Computed values

We ran MACE-MPA-0 (machine-learned potential) on Li8SeS3 (Pm-3m) and found that its formation energy is -1.32 eV per atom. We ran PBE on hexagonal MoTiN2 (#187) (remark: doubtful: it includes the strain energy of another functional's geometry) and found that its formation energy is -1.06 eV per atom. We ran optB88-vdW on a sheet of Al2SeS (R3m) (1 layer) (remark: doubtful: it includes the strain energy of another functional's geometry) and found that its formation energy is -0.94 eV per atom. We ran LDA on monoclinic MoW (#10) (remark: doubtful: it includes the strain energy of another functional's geometry) and found that its formation energy is 0.00 eV per atom.